| crystal | space group | functional | result |
|---|---|---|---|
| Ag2GeS3 | Imm2 | PET-OMAD-S (machine-learned potential) | shear modulus (Hill average) 15.04 GPa; Young's modulus (Hill average) 41.72 GPa; Poisson's ratio (Hill average) 0.387; longitudinal speed of sound in a polycrystal 4.062 km/s; transverse speed of sound in a polycrystal 1.746 km/s; elastic Debye temperature 211.0 K |
| Pt3Ni5 | R3m | MACE-MPA-0 (machine-learned potential) | shear modulus (Hill average) 80.97 GPa; Young's modulus (Hill average) 216.4 GPa; elastic constant C11 369.6 GPa; elastic constant C12 171.6 GPa; elastic constant C13 147.0 GPa; elastic constant C33 323.1 GPa |
| TaV8Mo | C2/m | MACE-MPA-0 (machine-learned potential) | shear modulus (Hill average) 38.88 GPa; Young's modulus (Hill average) 109.0 GPa; highest zone-centre vibration of the computed cell 239.5 cm⁻¹; energy of mixing from V9Mo and Ta9Mo in the C2/m structure 22.84 meV/atom; Poisson's ratio (Hill average) 0.402; longitudinal speed of sound in a polycrystal 5.442 km/s |
| ordered Ba0.5Sr0.375Ca0.125Te | R-3m | PET-MAD-S 1.6 (machine-learned potential) | shear modulus (Hill average) 19.57 GPa; Young's modulus (Hill average) 49.17 GPa; elastic constant C11 58.13 GPa; elastic constant C12 18.10 GPa; elastic constant C13 24.40 GPa; elastic constant C33 52.36 GPa |